{"formula": "WO3", "sg": "P21/c", "case": "interstitial Mn, with the pure elements as reservoirs", "xc": "rev-vdW-DF2 with HSE06 band edges", "remark": "a lower state may be missing; not checked against measurements", "formation energy with Fermi level in mid gap [eV]": -4.72, "most stable charge with Fermi level in mid gap [e]": 4}
{"formula": "zinc-blende aluminum antimonide", "case": "Pd-on-Al substitution, with the pure elements as reservoirs", "xc": "DFT-HSE06", "remark": "a hybrid suits this metal reservoir poorly; not checked against measurements", "formation energy with Fermi level in mid gap [eV]": 1.35, "most stable charge with Fermi level in mid gap [e]": -1, "formation energy with Fermi level at valence band top (charge +1) [eV]": 1.42, "formation energy with Fermi level at valence band top (charge 0) [eV]": 1.63, "formation energy with Fermi level at valence band top (charge -1) [eV]": 2.23, "formation energy with Fermi level at valence band top (charge -2) [eV]": 3.32}
{"formula": "ordered ZnSe₀.₂₅S₀.₇₅", "sg": "P-43m, no. 215", "case": "Si at an interstitial site, an ordered alloy, with the pure elements as reservoirs", "xc": "r2SCAN with HSE06 band edges", "remark": "a lower state may be missing; not checked against measurements", "formation energy with Fermi level in mid gap [eV]": 4.27, "most stable charge with Fermi level in mid gap [e]": 0.00}
{"formula": "α-tellurium dioxide", "sg": "P4₁2₁2, no. 92", "case": "Sr-on-Te substitution, with the pure elements as reservoirs", "xc": "rev-vdW-DF2 with HSE06 band edges", "remark": "not converged with the cell's size; not checked against measurements", "formation energy with Fermi level in mid gap [eV]": -4.46, "most stable charge with Fermi level in mid gap [e]": -2}